Calculated properties

| Formula | System | Method | Remark | Transition level above valence band of bixbyite In2O3 (0/-1) [eV] |
|---|---|---|---|---|
| H interstitial near the amorphous Al2O3/bixbyite In2O3(001) interface | 7.3 Å into the bixbyite In2O3 from interface 1, bonded to 1 O at charge +1, bonded to 2 In at charge -1 | HISS | one site in one model; a metastable level in HSE06; the same calculation in HSE06 missed its lab check | 2.81 |